formula & symmetry & case & theory & remark & result \\
\hline
Pd$_{5}$HgSb & No. 123 & - & r2SCAN+rVV10 & - & energy of formation -0.33 eV/atom \\
stannite SnHgCu$_2$Te$_4$ & - & - & the study of doping limits (r2SCAN+rVV10, against HSE06's band edges) & - & n-type doping limit below the conduction-band bottom -0.007 eV; p-type doping limit above the valence-band top -0.08 eV \\
NiAs-type magnesium telluride & No. 194 & P substitutional on Te ($\mathrm{P_{Te}}$) & a hydrogen-like model (on r2SCAN+rVV10's band mass) & a hydrogen-like estimate & defect's acceptor level, above the valence-band top 0.02 eV; defect's deepest level, from the nearer band edge 0.02 eV \\
ZnGaAsS & No. 29 & - & HSE06+D3 & - & theoretical band gap 2.49 eV \\